Simulation summary

PtTeSe$_4$, neutral Se-site vacancy (next to 1 Pt and 2 Te) in a sheet, supercell of 36 atoms; r²SCAN; IP: 5.34 eV
NiBa$_2$B$_2$O$_6$(1 0 0) [C2/m, No. 12], 12.3 Å thick; AM05; IP: 2.96 eV
orthorhombic TiCaO$_3$(0 0 1) [Pnma, No. 62], 10.7 Å thick; HSEsol; IP: 7.22 eV
GeTe, thin (100)-oriented layer, with a thickness of about 12 Å; LDA; IP: 4.48 eV
RbFr$_4$Br$_5$(0 1 0) [Immm, No. 71], 10.9 Å thick; HSE06; IP: 6.33 eV
Sn$_5$Mg$_3$O$_8$ [Cmm2, No. 35], 2D sheet, 2-layer; r2SCAN+rVV10 (remark: doubtful); IP: 4.97 eV
Al$_2$O$_3$(0 0 1) [P2$_1$/c, No. 14], 10.1 Å thick; LDA; IP: 7.70 eV
PdRb$_2$H$_4$(1 0 0) [I4/mmm, No. 139], 12.0 Å thick; r²SCAN; IP: 4.67 eV
Na4UO5 [I4/m], (001) surface, 9.2 Å film; r²SCAN; IP: 4.27 eV
Ba2ThS6 [P42/nmc], (100) surface plane, film 8.2 angstroms in thickness; PBEsol; IP: 4.26 eV
Re$_2$Mo$_3$S$_{10}$ [Cm, No. 8], 2D sheet, 2-layer; r2SCAN+D3(BJ); IP: 4.52 eV
Si(0 1 0) [P2$_1$/m, No. 11], 11.5 Å slab, dangling bonds saturated with H; HSE06; IP: 5.19 eV
Ba$_2$CdAsBi(1 1 0) [Cmc2$_1$, No. 36], 4.6 Å thick; r²SCAN; IP: 2.88 eV
HfLa$_2$MgO$_6$, thin (11-20)-oriented layer, ~11 Å thick, outermost O replaced by S; HSEsol+SOC; IP: 7.73 eV
Sr2ZrTiO6 [I4/m], (100) surface, 8.4 Å film; PBEsol; IP: 6.09 eV
TiVO4, (010) film, about 8 Å thick ({100} on the underlying tetragonal axes); r²SCAN (remark: doubtful); IP: 4.77 eV